* Mo2GaC (space group C2/m): MACE-MPA-0 (machine-learned potential) bulk modulus 160 GPa
* C6H4BBrO2 (space group C2/c): r²SCAN calculated smallest direct gap 4.072 eV